1. monoclinic C4H12N18O4Zn (P2_1/c, No. 14): r2SCAN+rVV10 convex hull distance ΔE_hull 217 meV per atom, atomization energy per atom 4.29 eV/atom, crystal density 2.10 g/cm³
2. tetragonal Pd5Zn2Al (I4/mmm, No. 139): r2SCAN meta-GGA lightness (L*) 83, CIE 1976 a* coordinate -1, CIELAB b* (+ yellow, − blue) 6, chroma C* 6
3. orthorhombic Mg6IrCu5 (Cmmm, No. 65): r2SCAN meta-GGA Ir 5d orbital occupancy per atom 8.8, barycentre of the filled part of the Ir 5d band referenced to the Fermi energy -2.29 eV, Cu 3d orbital occupancy per atom 9.9, barycentre of the filled part of the Cu 3d band referenced to the Fermi energy -3.17 eV
4. monoclinic Ba6Te2Se3S (C2/m, No. 12): r2SCAN+rVV10 ΔHf -2.28 eV/atom